{"compound": "wurtzite AlN", "space_group": "P63mc", "system": "Ge on Al's site next to O on N's site, charge -1, spin 1/2, about C1 symmetry, nucleus: Al with 4 N at 1.87 to 1.90 Å, 5.04 Å from the atom with the most spin", "method": "HSE", "remark": "this charge is never the stable one", "quadrupole coupling constant C_Q(²⁷Al) [MHz]": 2.67, "η": 0.61, "∫(ρ↑ − ρ↓) dV over the atom's Voronoi cell [electrons]": 0.006, "s-orbital spin population in the atom's PAW sphere [electrons]": 0.002, "p-orbital spin population in the atom's PAW sphere [electrons]": 0.002, "d contribution to the site's PAW-sphere spin magnetisation [electrons]": 0.001}